Computed values

r²SCAN predicts that Au3Hf on top of a-ZrO2 (remark: a learned potential made the glass) has a vacuum work function of the electrode cleaved from the insulator of 4.07 eV and a work of separation W_sep without relaxation of 2.20 J m⁻². r2SCAN+rVV10 gives trigonal Ta2C(10-10)/hexagonal AlN(10-10) a shortest interatomic distance across the interface of 2.00 Å and an interface dipole of 0.544 eV.